DFT results

With r2SCAN on r2SCAN+rVV10 geometries, we obtain for a surface Ge atom (bonded to 3 Ge, and to N of the adsorbate; 0.6 Å below the adsorbate-free surface's top heavy atom) beside reacted NF3 (split into F2N (on Ge) and F (on Ge)) on clean (100) surface of germanium with p(2×2) ordering of buckled dimers (coverage 0.78 per nm²) (remark: other products may be lower) an atoms-in-molecules (AIM) charge on Ge in the ground state of 0.42 e and a Bader atomic charge q(Ge) in the core-hole final state, hole charge counted of 0.16 e.